formula, symmetry, system, theory, result
La18Mn8GeSb36, C2, -, r2SCAN meta-GGA, formation energy -0.91 eV atom⁻¹
alpha-VNaO2, -, -, r2SCAN meta-GGA, area-averaged γ of the equilibrium crystal shape (ECS) 0.88 J/m2; Wulff area ratio A_{hkl}/A_total for the dominant form 94.7 %; equilibrium crystal shape (ECS) flatness 1; elongation of the Wulff polyhedron 1.02; formation energy E_f of 5 nm NPs -2.323 eV atom⁻¹
Bi16AlO39S7F, P1, no spin, HSE06 hybrid DFT, calculated energy gap 3.67 eV
Cd5HgO6, C2/m, -, HSE06 hybrid DFT, "calculated smallest direct band-gap energy E_g,dir 0.33 eV; calculated E_g^SOC 0.23 eV"
Ca5Zn3, I4/mcm, (102) surface, r2SCAN meta-GGA, work function 2.96 eV
Nb8SrO14, Pbam, interstitial Mg (Mg_i), r2SCAN meta-GGA, volume change on inserting one Mg atom 12.6 Å3; difference in total cell magnetic moment (with minus without one interstitial Mg atom) 0.00 μB
ZnSr2Li, Amm2, -, r2SCAN meta-GGA, elastic shear modulus 8 GPa; E 21 GPa
Mg2Ti3O8, P63mc, -, HSE06 hybrid DFT, calculated energy gap 4.40 eV